Computed values

PBEsol on HSE06 geometries run on monoclinic hafnium oxide, Ba-on-Hf substitution adjacent to a Ta-on-Hf substitution, charge -2, spin 1/2, about C1 symmetry, nucleus: Hf with 7 O at 2.04 to 2.24 Å, 4.02 Å from the atom with the most spin finished: N↑ − N↓ in the atom's Voronoi cell = 0.008 electrons